First-principles data

Compound, System, Theory, Remark, ΔE_seg from a substitutional site in bulk CuAl2 (negative = attractive) [eV]
Mn on an Al site at the Al-terminated θ-CuAl2(001)/Ta-terminated WC-type TaN(0001) coincidence interface, "substitutional solute on the Al sublattice at 3.6 Å from the interfacial plane, 1.08 nm² per solute, 3:15 supercell matching, rotation 15°, in-plane strain in TaN of 0.1% and -3.7%", DFT (r2SCAN), "not checked against measurements; an idealized interface, with no sites tried inside the TaN", -0.16
Zr on Al sites at the (211) twin boundary in θ-CuAl2, "solute swapped for an Al atom 3.3 Å from the plane of the boundary, one per 0.74 nm² of boundary area", DFT (r2SCAN), not checked against measurements, 0.06